DFT results

wurtzite-stannite Ag2ZnGeS4
functional: r²SCAN
maximum electromechanical coupling coefficient k_t²: 1.0 %
d33,max: 6.3 pC/N
maximum longitudinal piezoelectric constant e33: 0.31 C/m2
largest transverse piezoelectric stress coefficient e31,f of a film clamped in plane: 0.38 C/m2
largest g33 over all crystal orientations: 79.3 mV m/N
(e31,f²/ε)_max: 1.9 GPa

Gd3AlS6 (Cmc2_1)
functional: r2SCAN, with HSE06's ε∞
maximum electromechanical coupling coefficient k_t²: 0.1 %
largest g33 over all crystal orientations: 10.4 mV m/N
(e31,f²/ε)_max: 0.4 GPa
highest piezoelectric coupling k² for thickness-shear vibration: 0.2 %